First-principles data

| formula | space group | method | bulk elastic modulus [GPa] |
|---|---|---|---|
| Fe2CoPt2Cu3 | Pmm2 | EAM (force field) | 157 |